Compound & Space group & Case & Method & Result \\
\hline
intermetallic NbW & #221 & - & DFT (PBEsol) & density of states within about 0.2 eV of the Fermi energy 0.567 states/eV per atom; mean Fermi velocity ⟨v_F⟩ 8.422 10⁵ m/s; isotropic shear modulus μ (Hill approximation) 88.21 GPa; Hill Young's modulus E_H 236.9 GPa; relative total energy (Cmmm phase taken as zero) 4.60 meV/atom \\
zirconium sulfide ZrS2 & - & 2D sheet, +1.5% uniaxial strain along a shortest lattice vector, other dimensions held & DFT (PBE) & total energy per atom referenced to zero strain 1.910 meV/atom; in-plane uniaxial stress (+ tensile, − compressive) 1.081 N/m \\